Simulation summary

formula; symmetry; method; calculated band gap [eV]
SrIn2Se4; Pnma; hybrid DFT (HSE06); 1.31